Simulation summary

compound  space group  system  functional  remark  result
GeSi5C6  P3m1  B(C) (site 5 of 6), 1/24 substitution  GGA-PBEsol  -  length of lattice vector a 3.110 Å; c-axis length 15.33 Å; ⟨d⟩ from the doped site to its 4 NNs 1.952 Å; per-atom volume change ΔV/V0 0.902 %
Hf3Zr3SiC2N3  Cm  (010) surface, 15.0 Å film  PET-OMAD-S (machine-learned potential)  -  E_surf 3.21 J m⁻²
Zn4S3O  P-43m  -  HSE  -  theoretical energy band gap 2.25 eV
SnZnAsSb (11-20)  R3m  film 4.3 angstroms in thickness  rev-vdW-DF2  -  IP 4.95 eV
FeCuOSe  P3m1  -  GGA-PBE  not the ground state  electronic density of states near the Fermi level (within about 0.4 eV) 0.709 states/eV per atom; spin polarization near the Fermi level -48.11 %; max. atomic spin moment ms 3.278 Bohr magnetons
Ge2SbAlTe5  P3m1  neutral F(i), calculated in a cell of 36 atoms  HSE  doubtful  total spin moment ms of the cell 0.494 Bohr magnetons; max. atomic spin moment ms 0.047 Bohr magnetons
ordered Si0.625Ge0.375  P-43m  -  GGA-PBE  -  G_Hill 59.08 GPa; Young's modulus (Voigt–Reuss–Hill average) 141.4 GPa; alloy formation energy referenced to the Fd-3m phases of silicon and germanium 22.43 meV atom⁻¹; Hill-averaged Poisson ratio 0.197; empirically predicted hardness HV 8.921 GPa; longitudinal sound velocity vl (polycrystalline) 6.743 km s⁻¹
ordered W0.5Mo0.5Se2  Pmma  free-standing 2D crystal, 2 ML  PET-OMAD-S+D3(BJ) (machine-learned potential)  -  cleaving energy 0.92 J m⁻²
rhombohedral Sb2Te3  R-3m  neutral Te-on-Sb antisite, 35-atom cell  optB88-vdW  -  theoretical ε(lowest unoccupied) − ε(highest occupied) 0.000 eV
ordered Mg0.8Cd0.2S (11-20)  R3m  film 6.1 angstroms in thickness  GGA-PBE  -  E_surf 0.54 J m⁻²
ordered PbSe0.25S0.75  Pm-3m  -  PET-OMat-S (machine-learned potential)  -  bulk modulus 48 GPa
NiPtGeSi (010)  Pmc21  film 11.8 angstroms in thickness  GGA-PBEsol  -  workfunction 4.79 eV